Simulation summary

An As–B defect pair (As_Si–B_C) in 4H-SiC (4H polytype, charge +1, spin 1/2, on the quasi-cubic site of C and the quasi-cubic site of Si, about C1 symmetry, nucleus: Si with 4 C at 1.88 to 1.90 Å, 4.75 Å from the atom with the most spin) was studied in PBEsol on HSE06 geometries (remark: probably depends on the cell's size; rough, as it's sensitive to the k-mesh; the isotropic part lacks core polarization), where its ²⁹Si isotropic hyperfine coupling constant equals 4.76 MHz and its silicon-29 dipolar hyperfine coupling constant (A∥ − A_iso)/2 equals -2.42 MHz.